Crystal & System & Method & Remark & Reaction energy from the separated reactants to the adsorbed products [eV] \\
\hline
hydroxylated wurtzite ZnO(0001), with 5.6 bridging OH per nm² & reaction O-[C3H9Si]* + MoO2Cl2 → O-MoOCl2(O[C3H9Si])* at a full inhibitor layer of (dimethylamino)trimethylsilane (bound by SiMe3(NMe2) + H* → SiC3H9* + C2H7N; 2.8 per nm²), 1.44 nm² cell & optB88-vdW//r2SCAN+rVV10 & not checked against measurements; other bonds change too; the polar slab has an unscreened field & -1.26 \\